Computed values

1. rhodium bismuth telluride Rh2BiTe3 in P-3, point defect Se_{Te}, sublattice concentration 1/18: LAK calculated energy gap between occupied and unoccupied states 0.000 eV
2. InNa3O8P2 in C2/m, point defect Sn_{P}, sublattice concentration 1/8: GW (G0W0 from r²SCAN) calculated energy gap between occupied and unoccupied states 3.035 eV
3. BeHg4Se5 in I-4: DFT-PBEsol calculated energy gap between occupied and unoccupied states 0.000 eV
4. intermetallic Ag4InBi in F-43m, point defect Pb_{In}, sublattice concentration 1/4: DFT-HSE06 calculated energy gap between occupied and unoccupied states 0.000 eV
5. wolframite-type nickel(II) molybdate in P2/c: DFT (LDA) (remark: not the ground state) calculated energy gap between occupied and unoccupied states 0.133 eV
6. AsGa6N3P2 in C222, point defect Hg_{Ga} (site 2 of 2), 16.7% Hg doping: DFT-HSE06 calculated energy gap between occupied and unoccupied states 0.000 eV
7. In3Ga2As4Sb in R3m: SCAN+rVV10 calculated energy gap between occupied and unoccupied states 0.000 eV
8. Ag2CdS4Si in Pmn2_1, point defect Pt_{Cd}, sublattice concentration 1/4: BEEF-vdW calculated energy gap between occupied and unoccupied states 0.384 eV